{"compound": "La2MnGa6", "space_group": "Fm-3m", "system": "(111) surface, 5.1 Å film", "method": "PBEsol", "net magnetization [μB per atom]": 0.2}
{"compound": "cobalt selenide (Co3Se4)", "space_group": "C2/m, monoclinic", "system": "(001)-oriented surface, film 10.6 angstroms in thickness", "method": "rSCAN", "net magnetization [μB per atom]": 0.4}
{"compound": "(11-20) intermetallic TiIn surface", "space_group": "P-6m2, hexagonal", "system": "film 9.3 angstroms in thickness", "method": "r²SCAN", "net magnetization [μB per atom]": 0.6}
{"compound": "lanthanum manganese silicide (LaMnSi2)", "space_group": "Cmcm, orthorhombic", "system": "(001)-oriented surface, film 8.0 angstroms in thickness", "method": "PBEsol", "net magnetization [μB per atom]": 0.6}